Computed values

According to HSE, C on Al's site in alpha-Al2O3 (R-3c) (charge +2, spin 1/2, about C1 symmetry, nucleus: O with 4 Al at 1.88 to 2.04 Å, 2.44 Å from the atom with the most spin) has a p contribution to the site's PAW-sphere spin magnetisation of 0.138 electrons.

At the CCSD(T)//PBE0-D3(BJ) level, the gas-phase reaction Ca(dmamp)2 → Ca(dmamp) + dmamp (dmamp: 1-dimethylamino-2-methyl-2-propoxo) (remark: not checked against measurements; the program warned about an electronic state) shows a BDE at 298 K of 475.9 kJ/mol.